DFT results

HSE06 gives Ca3(BO3)As (space group R-3c) a calculated band gap of 2.66 eV.
r2SCAN+rVV10 predicts that Y2CBr2 (space group R-3m, no. 166) has a mass density of 4.92 g/cm3, an energy relative to competing phases of -32 meV per atom and a crystal binding energy relative to isolated atoms of 5.43 eV per atom.
PBE gives Re3Nb3Si2P (space group P-62m, no. 189) a V/N of 15.0 Å^3/atom.
r²SCAN gives Ti2Nb7S (space group Amm2) a mass density of 7.44 g/cm3, an energy relative to competing phases of 63 meV per atom, a crystal binding energy relative to isolated atoms of 6.03 eV per atom and a density of states at the Fermi energy of 1.13 per eV per atom.
r²SCAN predicts that MoP3 (space group Pnma, no. 62) has an enthalpy of formation of -0.34 eV per atom.
r2SCAN+rVV10, from the optical spectrum gives C11b NbSi2 (space group I4/mmm) a conduction-electron plasma energy of 5.48 eV. Measurements on NbSi2 (P6222) find a plasma energy of 2.3 eV (optical).
r²SCAN predicts that AlLi2Si (space group F-43m, no. 216) has a net magnetization of 0.00 μ_B/atom.
r2SCAN+rVV10 predicts that KH4ClF4 (space group R3, no. 146) has a net magnetization of 0.00 μ_B/atom.
vdW-DF3-opt2 predicts that GaGe4SCl (space group R3m, no. 160) has a mass density of 4.21 g/cm3 and a density of states at the Fermi energy of 0.018 per eV per atom.
r²SCAN predicts that Na2Cs (space group Imma, no. 74) has a net magnetization of 0.00 μ_B/atom.
PBEsol gives CuZrSi (space group P4/nmm, no. 129) a phonon contribution to the resistivity at room temperature along the best-conducting axis of 11.32 uOhm cm, a ratio of the largest to the smallest principal resistivity of 1.22, an electron-phonon resistivity at 77 K in the Ziman approximation of 1.38 uOhm cm, a phonon-limited temperature coefficient of resistivity α (300 K) of 0.39 % per K, an electron momentum relaxation time at room temperature (Drude model) of 19.2 fs and a plasma frequency (PBEsol) of 4.60 eV.
a fit to the RPA's screening (on r2SCAN's bands) predicts that LiBaSb (space group P-6m2) has a screening wavenumber of 1.11 Å⁻¹.
r²SCAN gives HgPbF4 (space group P4/mmm, no. 123) an enthalpy of formation of -2.09 eV per atom.
r2SCAN with independent particles and G0W0's gap, where absorption reaches 1 per μm predicts that NaKB10C2 (space group I4mm, no. 107) (gap: G0W0, wavelength: 1550, thickness: 500) (remark: by direct transitions alone, 1.82 eV above the indirect gap) has a threshold energy hν for an absorption coefficient of 1 per micron of 4.06 eV.
r²SCAN gives Ir4Rh4Mg (space group P-3m1, no. 164) an enthalpy of formation of -0.15 eV per atom.
r²SCAN gives HgCs6C48 (space group P6/mmm, no. 191) an energy width ΔE of the transparent range above the lowest plasmon resonance of 0.72 eV, a hyperbolic bandwidth of 1.06 eV, a C* (CIE L*C*h) of 63, a CIE L* of 60, a colour coordinate a* of 29 and a b* value of 56.
r²SCAN predicts that InTi4MgC2 (space group P-6m2, no. 187) has a net magnetization of 0.00 μ_B/atom.
HSE06 predicts that Rb3Bi (space group P63/mmc) has a calculated band gap of 0.24 eV.
r2SCAN+rVV10 gives ZnCuKTe2 (space group Cm, no. 8) a net magnetization of 0.00 μ_B/atom.
r2SCAN+rVV10 gives LiAlBF7 (space group R3, no. 146) a lowest zone-centre optical mode frequency of 83 cm-1 and a top of the phonon spectrum at Γ with the LO–TO correction applied of 1211 cm-1.
r2SCAN+rVV10 predicts that arsenopyrite-type RuSbTe has a calculated band gap of 0.71 eV. As measured, RuSbTe (P21/c) has a band gap of 0.5 eV (thermal gap, from data above 500 K, resistivity vs temperature).
PBE gives ZnCuLaP2 (space group P3m1, no. 156) a V/N of 19.5 Å^3/atom.
r²SCAN predicts that η2-AlCu has a calculated band gap of 0.00 eV. In the lab, AlCu (C2/m) shows a band gap of 0 eV (metallic, no gap).
PBEsol predicts that Ba2Ru2B2H (space group P-4m2) has an enthalpy of formation of -0.28 eV per atom.
r²SCAN gives Hf2N2S (space group Immm, no. 71) a V/N of 16.6 Å^3/atom.
GW (G0W0@r2SCAN) gives downeyite (SeO2) (start: r²SCAN) a calculated band gap of 5.81 eV.
r²SCAN predicts that NaKB2O4 (space group C2, no. 5) has an electronic dielectric constant of 2.34, a min. optical phonon freq. of 57 cm-1, a top of the phonon spectrum at Γ with the LO–TO correction applied of 1565 cm-1 and a 1/ε∞ − 1/ε_0 of 0.297.
r2SCAN+rVV10 gives AgI3 (space group R-3m, no. 166) an enthalpy of formation of -0.10 eV per atom.
r²SCAN gives IrLiO3 (space group R3c, no. 161) an energy width ΔE of the transparent range above the lowest plasmon resonance of 0.00 eV, a hyperbolic bandwidth of 0.00 eV, a C* (CIE L*C*h) of 29, a CIE L* of 43, a colour coordinate a* of 16 and a b* value of -25.
phonons alone in r2SCAN, at 300 K predicts that CaH (space group P4/nmm, no. 129) has an electronic mean free path ℓ at room temperature calculated with r²SCAN of 19.4 nm.
PBEsol predicts that Li3KSe2 (space group C2/m, no. 12) has a mass density of 2.77 g/cm3.
r²SCAN gives Be8Sc3Si2P6 (space group P-3m1, no. 164) a V/N of 15.1 Å^3/atom.